MnCo3Ga2 [P-3m1], -1.2% uniaxial strain along [1-100] by DFT (PBEsol) → DOS within ~0.4 eV of E_F 0.652 states/eV per atom, largest local spin magnetic moment μ_spin 2.782 μ_B, energy relative to the unstrained structure 1.225 meV atom⁻¹, uniaxial normal stress (compression negative) -2.963 GPa
NbO2 [Pa-3] by SOGGA11 → DOS within ~0.4 eV of E_F 0.781 states/eV per atom
ordered WPbS2.5Se1.5 [P3m1, no. 156] by rev-vdW-DF2 → DOS within ~0.4 eV of E_F 0.523 states/eV per atom
orthorhombic TiNiSi [Pnma] by AM05 → DOS within ~0.4 eV of E_F 0.541 states/eV per atom
Hf4Ta4MnRu7 [P-43m] by hybrid DFT (HSE06) → DOS within ~0.4 eV of E_F 0.447 states/eV per atom
Nb12O29 [C2/m, no. 12], (100)-plane biaxial strain: +1.6%, cell clamped out of plane by DFT (PBEsol) → DOS within ~0.4 eV of E_F 0.178 states/eV per atom, energy relative to the unstrained structure 8.733 meV atom⁻¹, average in-plane stress (tensile positive) 5.994 GPa
TaW4MoN6 [P-6m2, no. 187], (11-20)-plane biaxial strain: +3%, cell clamped out of plane by DFT (PBEsol) → DOS within ~0.4 eV of E_F 0.517 states/eV per atom, energy relative to the unstrained structure 48.68 meV atom⁻¹, average in-plane stress (tensile positive) 24.59 GPa
Sn2Pt3S5Se5 [P3m1, no. 156], under 4 GPa pressure by rev-vdW-DF2 → DOS within ~0.4 eV of E_F 0.204 states/eV per atom
ordered MnSe0.2Te0.8 [I-4m2, no. 119], ferromagnetic order by DFT-LDA → DOS within ~0.4 eV of E_F 0.920 states/eV per atom, spin polarization near the Fermi level -49.53 %, largest local spin magnetic moment μ_spin 4.109 μ_B
ordered ZrS1.5Se0.25Te0.25 [P3m1, no. 156] by LAK → DOS within ~0.4 eV of E_F 0.232 states/eV per atom
NiAlCl6 [C2/m], +4.5% biaxial strain in the (100) plane by rev-vdW-DF2 → DOS within ~0.4 eV of E_F 0.365 states/eV per atom, spin polarization near the Fermi level 81.16 %, largest local spin magnetic moment μ_spin 0.689 μ_B, energy relative to the unstrained structure 20.36 meV atom⁻¹, average in-plane stress (tensile positive) 3.446 GPa
CoPdAu2In [P3m1], -1% uniaxial strain along [0001] by DFT (r2SCAN) → DOS within ~0.4 eV of E_F 0.465 states/eV per atom, largest local spin magnetic moment μ_spin 2.142 μ_B, energy relative to the unstrained structure 0.656 meV atom⁻¹, uniaxial normal stress (compression negative) -1.366 GPa